Computed values

DFT-r2SCAN predicts that a (010)-oriented monoclinic Y4SnTe4 surface in C2/m, No. 12 (6.4 Å thick) has a WF of 3.93 eV.
vdW-DF3-opt2 predicts that the (10-10) surface of MoPd2Au2 in P-3m1 (7.2 Å film) has a WF of 5.21 eV.
DFT-PBEsol predicts that tetragonal Ba2AgO4 in I4/mmm, No. 139 has an electronic DOS in a window of about ±0.2 eV centered on the Fermi energy of 0.231 states/eV per atom, a G_VRH of 49.81 GPa, a Hill-averaged Young's modulus of 128.7 GPa, a c11 of 193.6 GPa, a c12 of 51.75 GPa and a c13 of 59.68 GPa.
WC gives a (110)-oriented tetragonal Ti2NbCN2 surface in I4mm, No. 107 (4.3 Å thick) a WF of 2.86 eV.
rev-vdW-DF2 gives a (100)-oriented orthorhombic Si2GeSn surface in Ama2, No. 40 (12.1 Å thick hydrogen-passivated film) an IP of 4.56 eV.
HISS gives a slab cut parallel to the (11-20) plane of V2AlC (film thickness ~7 Å, plane indexed on the ordered lattice) a WF of 3.47 eV.
DFT-r2SCAN gives a (11-20)-oriented trigonal Ti2CoNi2Si4 surface in P3m1, No. 156 (5.8 Å thick) a mean nearest-neighbor separation of 2.290 Å, a slab thickness between the outermost nuclei of 3.985 Å and a smallest interatomic separation of 2.222 Å.
N12 gives HfTiIr2Co2Zn2 in P-4m2 an electronic DOS in a window of about ±0.4 eV centered on the Fermi energy of 0.393 states/eV per atom.